{"formula": "β-Al0.25In0.25Ga1.5O3/β-Al0.5In0.5GaO3 on β-Ga2O3(001)", "xc": "a dielectric-dependent hybrid with spin–orbit coupling", "remark": "this method failed a lab check: barrier for holes", "valence band offset of the first layer with respect to the second layer [eV]": -0.193}